Calculations on a neutral O interstitial in Bi2O2Se in I4/mmm (25-atom cell) with HSE06@PBE yield a calculated width of the largest electronic gap close to EF of 1.130 eV and a calculated E_gap (HOMO-LUMO) of 1.130 eV.
Calculations on the As_N defect in zincblende GaN in F-43m, #216 (1 in 27) with PBE0@PBE yield a calculated width of the largest electronic gap close to EF of 2.583 eV and a calculated E_gap (HOMO-LUMO) of 2.583 eV. Experiment gives undoped GaN (zincblende, F-43m) a band gap of 3.3 eV (0 K, direct).
With AM05, we obtain for a neutral N vacancy (next to 2 Ge and 1 Si) in Ge3Si3N8 in P-6 (28-atom cell) a calculated width of the largest electronic gap close to EF of 0.818 eV and a calculated E_gap (HOMO-LUMO) of 0.000 eV.
Calculations on Ga3Al4PAs6 in Cm with HSE06 yield a calculated width of the largest electronic gap close to EF of 1.845 eV and a calculated E_gap (HOMO-LUMO) of 1.845 eV.
With RPBE+D3, we obtain for ordered SnS1.5Se0.5 in P2/m, #10 a calculated width of the largest electronic gap close to EF of 0.925 eV and a calculated E_gap (HOMO-LUMO) of 0.925 eV.
With HSE06@PBE, we obtain for a neutral Te vacancy (3-fold site) in Sb4Se3Te3 in P-1 (30-atom cell) a calculated width of the largest electronic gap close to EF of 0.337 eV and a calculated E_gap (HOMO-LUMO) of 0.337 eV. Measurements on undoped Sb2Se1.5Te1.5 (alloy) find an optical gap of 0.09 eV (optical properties).
Calculations on Pb substituting for Al in LaYAl2O6 in R32 (1 in 8) with LDA yield a calculated width of the largest electronic gap close to EF of 2.201 eV and a calculated E_gap (HOMO-LUMO) of 0.143 eV.
Calculations on ordered Cd0.5Zn0.5S0.75Se0.25 in P3m1, #156 with PBEsol yield a calculated width of the largest electronic gap close to EF of 0.744 eV and a calculated E_gap (HOMO-LUMO) of 0.744 eV.
With LDA, we obtain for the Ni_Fe defect in calcite-type FeBO3 (1 in 8) a calculated width of the largest electronic gap close to EF of 0.377 eV and a calculated E_gap (HOMO-LUMO) of 0.000 eV.
Calculations on a sheet of GaTe with optB88-vdW yield a calculated width of the largest electronic gap close to EF of 1.618 eV and a calculated E_gap (HOMO-LUMO) of 1.618 eV.
With PBE, we obtain for the Vac_O^× defect (site 2 of 2) in Cu8O3S in P-42m, #111 (24-atom cell) a calculated width of the largest electronic gap close to EF of 0.595 eV and a calculated E_gap (HOMO-LUMO) of 0.595 eV.
Calculations on the Vac_Se^× defect in ordered ZnS0.5Se0.5 in P-4m2, #115 (under -1% of biaxial strain in the (001) plane, 32-atom cell) with HSE06@PBE yield a calculated width of the largest electronic gap close to EF of 2.383 eV and a calculated E_gap (HOMO-LUMO) of 2.383 eV.
With HSE06@PBE, we obtain for the C_N defect (site 2 of 4) in GeSi2N4 in Cc, #9 (1 in 16) (remark: doubtful) a calculated width of the largest electronic gap close to EF of 2.229 eV.
With LDA, we obtain for the Li_i^× defect in GeSi5 in C2/m, #12 (36-atom cell) a calculated width of the largest electronic gap close to EF of 0.230 eV and a calculated E_gap (HOMO-LUMO) of 0.000 eV.
Calculations on the Li_i^× defect in cubic BAs (54-atom cell) with PBE+D3 yield a calculated width of the largest electronic gap close to EF of 1.239 eV and a calculated E_gap (HOMO-LUMO) of 0.000 eV. Measurements on undoped BAs (cubic, F-43m) find a band gap of 1.81 eV.
Calculations on the Vac_O^× defect (next to 1 Mg and 3 Zn) in ordered Mg0.5Zn0.5O in P3m1, #156 (32-atom cell) with PBE yield a calculated width of the largest electronic gap close to EF of 1.491 eV and a calculated E_gap (HOMO-LUMO) of 1.491 eV. Experimentally, Mg0.5Zn0.5O (alloy) has a band gap of 4.5 eV (film, metastable solid solution).